Computed values

| Formula | Symmetry | System | Functional | Remark | Result | experiment |
|---|---|---|---|---|---|---|
| Sr2NbTiO6 | P4/mmm, #123 | -0.5% biaxial strain in the (001) plane | DFT (PBEsol) | - | strain normal to the (001) plane 0.264 % | - |
| Pb4SSe2Te | Cm, #8 | - | MACE-MPA-0 (machine-learned potential) | - | bulk modulus 40 GPa | - |
| WMo3O12 | Pm | - | rVV10 | - | lattice constant a 3.906 Å; lattice constant b 3.731 Å; lattice constant c 14.15 Å; density 5.342 g/cm³; mean distance to the nearest neighbour 1.784 Å; β of the conventional cell 90.08 ° | - |
| LuVO3 | Pm-3m, #221 | - | DFT (PBEsol) | - | density 8.575 g/cm³; mean distance to the nearest neighbour 2.034 Å; lattice constant a 3.757 Å; mean distance from the Lu site to its 12 nearest neighbours 2.657 Å | - |
| Li2CuAlAs2 | R3m, #160 | at 5 GPa | DFT (PBEsol) | - | lattice constant a 4.029 Å; lattice constant c 19.82 Å; density 4.545 g/cm³; mean distance to the nearest neighbour 2.391 Å; shortest distance from Li to its first shell of neighbours 2.309 Å; longest distance from Li to its first shell of neighbours 2.910 Å | - |
| AuIn | P3m1, #156 | -3% biaxial strain in the (0001) plane, other dimensions held | PW91 | - | theoretical band gap 0.00 eV | unstrained AuIn (phase not stated): band gap 0 eV (a metal, no gap) |
| HfSnS4 | P21/c | - | PET-OMat-S (machine-learned potential) | - | shear modulus (Hill average) 32.91 GPa; Young's modulus (Hill average) 83.76 GPa; energy relative to the R-3m structure -151.0 meV/atom | - |
| hcp Zn | P63/mmc | - | r2SCAN meta-GGA | - | density of states within about 0.2 eV of the Fermi level 0.176 states/eV per atom; mean Fermi velocity 14.92 10⁵ m/s | - |
| CuSn4 | Ccce | - | DFT (PBEsol) | - | formation energy -0.03 eV/atom | - |
| Ba2YCu3O8 | P4/mmm, #123 | - | DFT (PBE) | - | volume 12.7 Å³/atom | - |
| Li3LaBi2 | P-3m1, #164 | - | PET-OMat-S (machine-learned potential) | - | lowest optical phonon at the zone centre (negative if imaginary) 60.68 cm⁻¹ | - |
| ZrMoN2 | R-3m, #166 | - | DFT (PBE) | - | density of states within about 0.2 eV of the Fermi level 0.545 states/eV per atom; mean Fermi velocity 4.754 10⁵ m/s | - |
| Ca3Ni2Zn2Si4 | P-3m1 | - | DFT (PBE) | - | lattice constant a 4.024 Å; lattice constant c 15.46 Å | - |
| Li6O2ClBr | P4/mmm, #123 | +3.6% uniaxial strain along [001] | DFT-LDA | - | volume 11.7 Å³/atom | - |
| Ca2AsCl | P3m1, #156 | -1.5% biaxial strain in the (0001) plane | DFT (PBEsol) | - | theoretical smallest direct gap 1.626 eV | - |
| WCr3O12 | Pm, #6 | +3.6% biaxial strain in the (001) plane | rev-vdW-DF2 | - | theoretical band gap 1.00 eV | - |
| SnSe | - | sheet, on the lattice of GeSe | PW91 | - | electron affinity 3.35 eV | - |
| EuHfO2Cl2 | P4mm, #99 | - | r2SCAN meta-GGA | doubtful: it includes the strain energy of another functional's geometry | formation energy -3.03 eV/atom | - |
| MgCd2ZnS4 | P3m1, #156 | - | SevenNet-0+D3(BJ) (machine-learned potential) | - | formation energy -0.91 eV/atom | - |
| ZrTaAlC | P-6m2, #187 | - | DFT (PBEsol) | - | density of states within about 0.4 eV of the Fermi level 0.342 states/eV per atom | - |
| CoPtNi2Si4 | Pm, #6 | +2% biaxial strain in the (001) plane | SevenNet-l3i5 (machine-learned potential) | - | energy relative to the unstrained cell 5.673 meV/atom; mean in-plane stress, positive in tension 3.451 GPa | - |
| In2SeS | Pmn21 | at 2 GPa | DFT (PBE) | - | lattice constant a 4.061 Å; lattice constant b 4.458 Å; lattice constant c 10.93 Å; density 5.716 g/cm³; mean distance to the nearest neighbour 2.584 Å; shortest distance from S to its first shell of neighbours 2.539 Å | - |
| Sc2GaAlO6 | Cm, #8 | - | r2SCAN meta-GGA | - | volume 11.0 Å³/atom | - |
| ordered Mg0.75Cd0.25F2 | C2/m, #12 | - | DFT (PBEsol) | - | theoretical band gap 5.17 eV | - |